V2ZnTe2O10 [P-1] (for T = 600 K) was studied in r²SCAN, where its 50% quantile of the κL-weighted phonon frequency distribution equals 65 cm⁻¹ and its 90% quantile of the κL-weighted phonon frequency distribution equals 561 cm⁻¹. Within r²SCAN, TlBe2BO3F2 [R32] is found to have a root-mean-square displacement of Tl along one axis at 298 K of 0.155 angstrom, a root-mean-square displacement of Be along one axis at 298 K of 0.100 angstrom, a root-mean-square displacement of B along one axis at 298 K of 0.094 angstrom, a root-mean-square displacement of O along one axis at 298 K of 0.112 angstrom and a root-mean-square displacement of F along one axis at 298 K of 0.158 angstrom.